Simulation summary

Calculations on KICl2 (potassium dichloroiodate) (P63/mmc) with hybrid DFT (HSE06) yield a theoretical smallest direct gap of 3.185 eV.

With hybrid DFT (HSE06), we obtain for Rb2TeBr4I2 (C2/m) (at the lattice parameters of K2TeBr4I2) a theoretical smallest direct gap of 2.558 eV.

Calculations on GaB3As4 (R3m) (10 GPa) with HSE12 (remark: doubtful) yield a theoretical smallest direct gap of 1.697 eV.

With optB88-vdW, we obtain for scheelite-type lutetium orthovanadate ((110) plane strained biaxially by +1.2%) a theoretical smallest direct gap of 2.519 eV. In experiments on unstrained LuVO4 (I41/amd), the band gap is 3.8 eV (single crystal).

With hybrid DFT (HSE06), we obtain for β-silicon nitride (P63/m) a theoretical smallest direct gap of 6.023 eV. Measurements on Si3N4 (γ, spinel, Fd-3m) find a band gap of 5.05 eV (direct).

With DFT (PBEsol), we obtain for RbPtO6I (P312) a theoretical smallest direct gap of 2.091 eV.

Calculations on TiSiC2 (P3m1) (9 GPa) with DD-r²SCANH yield a theoretical smallest direct gap of 1.510 eV.

With BEEF-vdW, we obtain for Zn6S3Se2Te (P-4m2) a theoretical smallest direct gap of 0.988 eV.

Calculations on the magnesium zinc sulfide Mg3Zn4S7 (R3m) (at the lattice parameters of Mg3Zn4Se7) with DFT (r2SCAN) yield a theoretical smallest direct gap of 2.231 eV.

With r²SCAN+D3(BJ), we obtain for CdI2-type SiS2 (P-3m1) (+3% biaxial strain in the (0001) plane, other dimensions held) a theoretical smallest direct gap of 2.239 eV.

With PBE0, we obtain for Li2O (Fm-3m) a theoretical smallest direct gap of 7.883 eV.

Calculations on La2Te3 (lanthanum(III) telluride) (R-3c) with DD-r²SCANH+SOC yield a theoretical smallest direct gap of 2.584 eV. When La2Te3 (I-43d) is measured, the band gap is 1.4 eV.